First-principles data

Q: What does PET-OMat-S (machine-learned potential) give for WPI (P-6m2) (remark: doubtful: it includes the strain energy of another functional's geometry)?
A: The heat of formation is 0.43 eV atom⁻¹.

Task: estimate the hybrid DFT (HSE06) result for Pb2SnS3 (#71) (+4.5% biaxial strain in the (001) plane) (remark: doubtful: so small a gap may close between the k-points).
Answer: calculated band-gap energy 0.10 eV

Task: estimate the DFT (r2SCAN) result for SnGeSi2O8 (#5) (+1.6% uniaxial strain along [100], other dimensions held).
Answer: mean nearest-neighbour (NN) spacing 1.660 Å, shortest Si nearest-neighbour distance 1.623 Å and longest Si–neighbour distance in the first coordination sphere 1.627 Å

Q: What does GW (G0W0@PBE) give for HfSnS2Se2 (P3m1) (+2% biaxial strain in the (0001) plane, other dimensions held)?
A: The calculated lowest direct bandgap is 1.417 eV.

Q: What does AM05 give for Mo2CoNiSi8 (P2/m)?
A: The calculated band-gap energy is 0.00 eV.

Task: estimate the MACE-MPA-0+D3(BJ) (machine-learned potential) result for anatase hafnium dioxide (#141).
Answer: energy difference ΔE with respect to the fluorite structure -9.98 meV per atom

Q: What does hybrid DFT (HSE06) give for half-Heusler CoTiAs (#216)?
A: The calculated band-gap energy is 1.80 eV.

Q: What does SevenNet-0 (machine-learned potential) give for MoWO6 (#90)?
A: The minimum optical phonon frequency ω_min at the Γ point (imaginary modes negative) is -185.4 cm⁻¹.

Task: estimate the DFT-PBE result for cadmium(II) telluride (CdTe) (#225) (on the lattice of YbTe).
Answer: mean nearest-neighbour (NN) spacing 3.175 Å and average distance from the Cd site to its 6 nearest neighbors 3.175 Å

Q: What does rev-vdW-DF2 give for Al2GaB3N6 (#156) (at 2 GPa)?
A: The volume per atom is 8.2 Å3/atom.

Task: estimate the PET-MAD-S 1.6 (machine-learned potential) result for InAuSTe (#160) (at 1.5 GPa).
Answer: volume per atom 27.2 Å3/atom

Task: estimate the CHGNet 0.3.0 (machine-learned potential) result for Sn6Cu2Pd3Co (#164) (-3% uniaxial strain along [0001]).
Answer: energy relative to the unstrained structure 3.070 meV per atom and uniaxial stress σ (positive in tension) -1.782 GPa